Computed values

BEEF-vdW on rescaled rev-vdW-DF2 geometries gives Mg_Al in CoAl(110) (top surface layer, Al/Co-terminated) (remark: the same calculation in rev-vdW-DF2 missed its lab check on pure metals) a reaction energy ΔE for host + Mg(s) → Mg-substituted host + Al(s) of 0.90 eV and a segregation energy E_seg with respect to the same type of site at a depth of 4.1 Å (negative if this site is favoured) of -0.57 eV.
r²SCAN+rVV10 gives the reaction NiCp2 → Ni(C5H5)* + C5H5* (NiCp2 = bis(cyclopentadienyl)nickel) on clean ruthenium (0001) surface (1.01 nm² supercell) (remark: crowded by its periodic images) a Ni-C interatomic distance at the TS geometry (min. of 5 bonds broken in the reaction) of 2.76 Å, a longest of the 5 scissile Ni–C bond lengths in the TS geometry of 5.06 Å and a lower limit on the imaginary-mode wavenumber at the TS of 71 cm⁻¹.